First-principles data

| crystal | space group | functional | remark | ΔE_mix vs. I4/mmm Ba4SrAu2O8 and I4/mmm Ba4SrAu2S8 [meV per atom] |
|---|---|---|---|---|
| Ba4SrAu2S4O4 | Immm | HSE06 | doubtful: it includes the strain energy of another functional's geometry | 117.1 |
| Ba4SrAu2S7O | Cm | HSE06 | doubtful: it includes the strain energy of another functional's geometry | 28.47 |